Calculated properties

Co2In3 in C2/m by r2SCAN => ΔE_f 0.08 eV/atom
Cs4Rb2SbAs in P-6m2 by r²SCAN+rVV10 => ΔE_f -0.50 eV/atom
K3CeDy3S8 in R-3m by r²SCAN+rVV10 => ΔE_f -2.15 eV/atom
Fe4RhPt in F-43m by r2SCAN => ΔE_f -0.09 eV/atom